Calculations on AcBr2I (Cmcm, orthorhombic) with DFT-PBEsol yield a bulk modulus B0 of 33 GPa.

With DFT (r2SCAN), we obtain for Ru9Ir5 (P3m1, trigonal) a lattice parameter a of 2.715 Å and a unit cell dimension c of 30.18 Å.

With DFT (r2SCAN), we obtain for a neutral N vacancy (next to 1 Al and 5 Sc) in Sc4AlN5 (I4/m) (30-atom cell) an average displacement of first-nearest-neighbor atoms away from the defect site of 0.073 Å and a max. displacement of host atoms of 0.113 Å.

Calculations on V(W)× (next to 4 S and 2 Se) in TaW3S4Se4 (Imm2, orthorhombic) (24-atom cell) with r²SCAN+D3(BJ) yield an average displacement of first-nearest-neighbor atoms away from the defect site of 0.056 Å and a max. displacement of host atoms of 0.096 Å.

Calculations on BeHg3Te4 (Amm2) with DFT (r2SCAN) yield a theoretical energy separation between the highest filled and lowest empty states of 0.194 eV.

With rev-vdW-DF2, we obtain for Bi3Sb3Se4S2Te3 (P1, triclinic) a volume of 29.3 Å³/atom.

Calculations on V(S)× (4-fold site) in Sc3S4 (I4/mmm, tetragonal) (35-atom cell, Sc-rich) with DFT (r2SCAN) yield a formation energy of 0.72 eV.

With DFT (r2SCAN), we obtain for the (11-20) facet of PtNi2Si4 (R-3m, rhombohedral) (9.2 Å film) a work function Φ of 4.95 eV.

With hybrid DFT (HSE06), we obtain for the (11-20) facet of Ag4Cu3Al (R3m, rhombohedral) (4.2 Å film) (remark: doubtful: it includes the strain energy of another functional's geometry) a surface energy per unit area of 1.07 J m-2.

With PBEsol+DMFT, we obtain for Ni(Al) in β-aluminum titanate (12.5% Ni) (remark: doubtful: the result may owe much to the strain of another method's geometry) a maximum long-time d-shell magnetic moment in the paramagnetic phase of 2.681 μ_B and a maximum equal-time d-shell moment of 2.731 μ_B.

Calculations on the (110) facet of Cs2MnCl6 (Fm-3m, cubic) (10.7 Å film) with DFT-PBEsol yield a largest atomic spin magnetic moment of 2.784 μ_B.

With r²SCAN+rVV10, we obtain for ZrGeO4 (I41/amd) a theoretical electronic band gap of 5.11 eV.

Calculations on a (10-10) film of Ca3MnGa3Ge2 (about 12 Å thick (on the ordered crystal's own axes), with Y for the outermost Ca) with hybrid DFT (HSE06) yield a theoretical electronic band gap of 0.00 eV.

With hybrid DFT (HSE06), we obtain for In(Al) (site 2 of 3) in Ti2Cu3Al3 (Pmmm, orthorhombic) (1 in 12) (remark: doubtful: it includes the strain energy of another functional's geometry) a substitution energy E_sub of 0.55 eV.

Calculations on Y5GeTe4 (I4/m, tetragonal) with PET-OMAD-S (machine-learned potential) yield a ΔHf of -1.38 eV atom⁻¹.

With DFT (r2SCAN), we obtain for O(i)× in Sc6Sb5Se (C2/m, monoclinic) (36-atom cell) a density of states N(E) averaged over approximately EF ± 0.4 eV of 0.201 states/eV per atom.

Calculations on the (100) surface of KP (P212121) (12.0 Å film) with DFT (r2SCAN) yield an average nearest-neighbor distance of 2.707 Å, a z_max − z_min of the slab's atomic positions of 11.28 Å and a minimum interatomic distance of 2.115 Å.

With r²SCAN+D3(BJ), we obtain for Rb(Sr) in strontium peroxide (SrO2) (Cmcm, orthorhombic) (1 in 12) a total magnetic moment per cell of 1 μ_B and a largest atomic spin magnetic moment of 0.291 μ_B.

With WC, we obtain for Y(Sc)× in YSc2InN (P4/mmm, tetragonal) (30-atom cell) a density of states N(E) averaged over approximately EF ± 0.4 eV of 0.473 states/eV per atom.

With r²SCAN+SOC, we obtain for a neutral Ta vacancy (site 2 of 4) in Ta4WC2N3 (P3m1) (40-atom cell, from the pure elements) a formation energy of 4.02 eV.

Calculations on the (110) surface of CaMg2Cu2 (Cmc21) (8.1 Å film) with DFT-PBEsol yield a work function Φ of 3.51 eV.

Calculations on Hf4Zr2GaBi2 (Amm2, orthorhombic) with rev-vdW-DF2 (remark: doubtful: it includes the strain energy of another functional's geometry) yield a ΔHf of -0.36 eV atom⁻¹.

With hybrid DFT (HSE06), we obtain for Zn substituting for Ga (site 2 of 3) in In2Ga3AlP6 (Pm) (1 in 6) a theoretical largest energy gap near the Fermi level of 1.941 eV and a theoretical energy separation between the highest filled and lowest empty states of 0.000 eV.

With DFT (r2SCAN), we obtain for the (110) facet of MnPt3Cu (Cmcm, orthorhombic) (7.6 Å film) (remark: not the ground state) an average nearest-neighbor distance of 2.618 Å, a z_max − z_min of the slab's atomic positions of 6.938 Å and a minimum interatomic distance of 2.552 Å.